With LDA, we obtain for half-Heusler TiCoSb an E_f of -0.76 eV/atom.
Calculations on MgBr2 (space group P-3m1, trigonal) with RPBE yield a lattice constant a of 3.952 Å and a c-axis lattice parameter of 7.840 Å. In the lab, it shows a = 3.839 Å (CdI2 type).